DFT (r2SCAN) predicts that monoclinic CsPd(SO₄)₂ (C2/m, #12) has an E_hull of 0.0 meV atom⁻¹, an atomization energy per atom of 4.17 eV/atom and a density ρ of 3.77 g/cm3.
r²SCAN+rVV10 gives hexagonal Gd₆CoTe₂ (P-62m, #189) a relative change in magnetic moment per unit volumetric strain, (dM/M)/(dV/V) of 0.13 and a bulk modulus of elasticity of 58.6 GPa.
DFT (r2SCAN) gives tetragonal HfGeAs (P4/nmm, #129) a ⟨V_Bader⟩(Hf) of 13.6 Å^3, a ⟨V_Bader⟩(Ge) of 18.9 Å^3 and a ⟨V_Bader⟩(As) of 22.9 Å^3.
hybrid DFT (HSE06) predicts that rhombohedral MnAl₂TiO₆ (R3, #146) has a calculated minimum direct energy gap of 3.49 eV.